Simulation summary

BaYCuTe3 (No. 63) was studied in phonons at Γ and the response to a field (r²SCAN+rVV10), where its static permittivity, as AMSET was given it equals 15.5 and its polar phonon's effective energy equals 18 meV. Within the bands' velocities (r²SCAN, with PBEsol's spin-orbit correction), Ac4N3 (R-3m) is found to have a plasma energy in r2SCAN of 2.82 eV. AgCu2SbS4 (No. 121) was studied in DFT (r2SCAN) (remark: without scattering by electrons), where its lattice thermal conductivity along a at 300 K by the Boltzmann equation in r2SCAN equals 1.65 W/(m K), its lattice thermal conductivity along b at 300 K by the Boltzmann equation in r2SCAN equals 1.65 W/(m K), its lattice thermal conductivity along c at 300 K by the Boltzmann equation in r2SCAN equals 1.27 W/(m K), its mean lattice thermal conductivity with one isotope of each element at 300 K by the Boltzmann equation in r2SCAN equals 1.53 W/(m K) and its lattice thermal conductivity in its best direction at 300 K by the Boltzmann equation in r2SCAN equals 1.65 W/(m K). Within DFT (r2SCAN), the Tc8Co (301) surface (No. 139) is found to have a surface energy of 2.42 J/m². Within the Boltzmann equation for a metal (on r²SCAN's electron-phonon coupling, with PBEsol's spin-orbit correction), HfGeS (No. 129) is found to have a mean free path of electrons at 300 K in r2SCAN, with any correction for spin-orbit coupling of 16.3 nm, a phonon-limited resistivity at 300 K in r2SCAN, with any correction for spin-orbit coupling of 26.12 μΩ cm, a resistivity at 300 K of a square wire 8 nm wide in r2SCAN, with any correction for spin-orbit coupling of 60.7 μΩ cm, a Drude lifetime of the electrons at 300 K in r2SCAN, with any correction for spin-orbit coupling of 26.6 fs, a ratio of the highest to the lowest resistivity by direction of 9.12 and a phonon-limited resistivity at 300 K along the best direction of 18.37 μΩ cm. PtGa (P213) was studied in the bands' velocities (r²SCAN, with PBEsol's spin-orbit correction), where its plasma energy in r2SCAN equals 2.93 eV. Co2ZrO6 (P-31m) was studied in DFT (r2SCAN), where its volume equals 10.0 Å³ per atom. ilmenite-type CaSnO3 was studied in r²SCANh, where its net moment equals 0.00 μB per atom. MnCo3Ge2 (No. 164) was studied in phonons alone in PBEsol, with the spins held in order, at 300 K, where its phonon-limited resistivity at 300 K equals 19.49 μΩ cm. Within DFT (r2SCAN), HfNiGa (P-62m) is found to have a density of 11.20 g/cm³, an energy above competing phases of -64 meV/atom, a cohesive energy of 5.29 eV/atom and a states at Fermi level of 0.25 per eV per atom. Within DFT (r2SCAN), Hg2Tl6Sb (P-62m) is found to have a shear modulus of 7 GPa and a Young's modulus of 18 GPa. Within DFT (r2SCAN), MnAl2Si (No. 14) is found to have a volume of 14.8 Å³ per atom. AgCdSeF (Pmma) was studied in DFT (r2SCAN), where its density equals 6.49 g/cm³, its energy above competing phases equals 214 meV/atom, its cohesive energy equals 2.80 eV/atom and its states at Fermi level equals 0.03 per eV per atom. SrNi5P2 (C2/m) was studied in DFT (r2SCAN) (remark: the magnetic order is undecided), where its net moment equals 0.09 μB per atom. Within DFT (r2SCAN), Rb2PdO2 (No. 71) is found to have a bulk modulus of 60 GPa. Within r²SCAN+U, Li3Co2GaO6 (P-3m1) (remark: without LO-TO splitting) is found to have a top optical phonon of 687 cm⁻¹. Within hybrid DFT (HSE06), MgC4N2H4Cl2 (Cmmm) is found to have a calculated least direct gap of 4.15 eV. Within DFT (r2SCAN), CoNi3Si8 (Pm-3m) is found to have a share of the positive part of the expansion at 300 K that modes with a negative Grüneisen parameter cancel, by r2SCAN of 0.00 %, a mean linear thermal expansion at 300 K in the full quasi-harmonic approximation by r2SCAN of 9.5 10⁻⁶/K and a thermal stress on silicon for each kelvin (from the expansion by r2SCAN) of 2.03 MPa/K. FeSbSe (No. 14) was studied in r²SCAN+rVV10, where its lattice thermal conductivity in its best direction at 300 K by the Boltzmann equation in r2SCAN equals 18.07 W/(m K). YGe2 (No. 65) was studied in DFT (r2SCAN), where its shear modulus equals 32 GPa and its Young's modulus equals 85 GPa. Within DFT (r2SCAN), Mg2ZnP2 (P3m1) is found to have an energy of formation of -0.64 eV per atom. CuScTe2 (No. 160) was studied in DFT (r2SCAN), where its energy of formation equals -0.93 eV per atom. Within Boltzmann equation in r²SCAN+rVV10, YBi3S6 (No. 11) is found to have a share of the lattice thermal conductivity that is tunnelling between modes at 300 K by the Boltzmann equation in r2SCAN of 15.71 %, a ratio of the best direction's lattice thermal conductivity to the worst's at 300 K by the Boltzmann equation in r2SCAN of 3.25, a lattice thermal conductivity in its worst direction at 300 K by the Boltzmann equation in r2SCAN of 0.85 W/(m K), a mean width of the phonons, as a share of their frequency, at 300 K by the Boltzmann equation in r2SCAN of 3.14 % and a mean lattice thermal conductivity at 300 K by the Boltzmann equation in r2SCAN of 1.61 W/(m K). Within DFT (r2SCAN), the Ta2Ga4C5 (0001) surface (No. 166) is found to have a surface energy of 0.46 J/m². Hg3BeTe4 (No. 215) was studied in hybrid DFT (HSE06), where its calculated band gap equals 0.93 eV. In6WO12 (R-3) (temperature: 300) was studied in Boltzmann equation in the hybrid HSE06, where its mean lattice thermal conductivity at 300 K by the Boltzmann equation in HSE06 equals 3.05 W/(m K), its lattice thermal conductivity in its worst direction at 300 K by the Boltzmann equation in HSE06 equals 2.85 W/(m K), its ratio of the best direction's lattice thermal conductivity to the worst's at 300 K by the Boltzmann equation in HSE06 equals 1.21, its mean width of the phonons, as a share of their frequency, at 300 K by the Boltzmann equation in HSE06 equals 4.65 % and its share of the lattice thermal conductivity that is tunnelling between modes at 300 K by the Boltzmann equation in HSE06 equals 23.69 %. Within r²SCAN+rVV10, YSe2 (No. 71) is found to have a volume of 25.4 Å³ per atom. SrYAgS3 (No. 63) (wavelength: 980, thickness: 1000, diameter: 20, bias: 1, gap: HSE06, bands: hse06) was studied in a photodiode's simulation (drift-diffusion, with HSE06's gap and carriers and r²SCAN+rVV10's spectrum) (remark: for evenly absorbed light, since the calculation absorbs none), where its photodiode bandwidth equals 2.21 GHz and its saturation current density equals 844.2 A/cm². Within DFT (PBEsol), Ca5GeSi2 (No. 140) is found to have a bulk modulus of 42 GPa. Within hybrid DFT (HSE06), chalcopyrite MgSnAs2 is found to have a complexity factor of the holes in HSE06 of 0.9, a hole mass in HSE06, in the lightest direction of 0.40 mₑ, a hole mass in HSE06, in the heaviest direction of 0.56 mₑ, a least vertical distance from the holes' band to the next, near its edge, in HSE06 of 0.01 eV, an assured complexity factor of the holes in HSE06 of 0.9 and an assured density-of-states mass of the holes in HSE06 of 0.46 mₑ. Within DFT (r2SCAN), Zr3O (No. 167) is found to have a mean ε2 of the transitions between bands from 800 to 2500 nm of 35.3, a mean absorption of a small sphere in water from 700 to 1350 nm of 4.4 μm² per μm³ and a mean absorption of a small sphere in water from 400 to 700 nm of 13.3 μm² per μm³. Within DFT (r2SCAN), CdZn2Te3 (No. 9) is found to have a calculated band gap of 1.51 eV.